the gas-phase formation of In(OH)3 and HF from In(OH)2F and H2O by protonolysis was studied in ωB97X-D3(BJ), where its newly formed In–O bond distance in product 1 equals 1.97 angstrom, its Mayer bond order of the first product's new indium–oxygen bond equals 1.04, its Hirshfeld charge of In in the first product equals 0.83 e, its H-F bond length in the second product (bond formed by the reaction) equals 0.93 angstrom and its BO_Mayer(H–F) of the new bond in product 2 equals 0.97.